Computed values

scandium aluminum gallium nitride (Sc2AlGa3N6) (Cm) was studied in MACE-MPA-0 (machine-learned potential), where its lowest ω_opt(Γ) (< 0 if imaginary) equals 121.5 1/cm.